Simulation summary

[r²SCAN] Hf2O in Pnnm (remark: doubtful: two programs disagree under PBEsol): length of lattice vector a = 5.073 angstrom, b lattice parameter = 5.707 angstrom
[PBEsol] C11b Cr2Al in I4/mmm, aluminum-site hafnium, 1 out of 9: DOS within ~0.4 eV of E_F = 0.783 states/eV per atom
[r²SCAN] NbVO5 (100) surface in P4/nmm, thickness t = 6.8 Å: computed minimum vertical band gap = 3.218 eV
[HSE06] TiPd4Al3 (11-20) surface in R-3m, thickness t = 8.7 Å: computed electronic band gap = 0.00 eV
[PET-MAD-S 1.6 (machine-learned potential)] YSc2Al3N6 in P2/m: heat of formation = -1.54 eV per atom
[LDA] Sc3Ni4Ge2Si2 in Immm (remark: doubtful: it includes the strain energy of another functional's geometry): heat of formation = -0.87 eV per atom
[MS-B86bl] MgLa2Ni3Sb4 in P-4m2, neutral magnesium-on-antimony antisite (site 3 of 3), 30 atoms/cell: DOS within ~0.4 eV of E_F = 0.402 states/eV per atom
[r2SCAN+SOC] ScZrZn2 in Fm-3m, neutral scandium monovacancy, 32 atoms/cell: DOS within ~0.4 eV of E_F = 0.779 states/eV per atom
[r²SCAN] KCd4As3 in R-3m, neutral arsenic-on-cadmium antisite (4-fold site), 32 atoms/cell: DOS within ~0.4 eV of E_F = 0.119 states/eV per atom
[TPSS] HfSnSi2O8 in Cmmm, neutral oxygen monovacancy (next to 2 Si), relative to the pure elements, supercell of 24 atoms (remark: doubtful: it includes the strain energy of another functional's geometry): energy of formation = 6.27 eV
[HSE06] Mo4S2Te3Se3 in Pm (remark: doubtful: it includes the strain energy of another functional's geometry): heat of formation = -0.61 eV per atom
[HSE06] rubidium calcium chloride (RbCaCl3) in P4/mbm, (101) face, thickness t = 4.4 Å: computed electronic band gap = 6.40 eV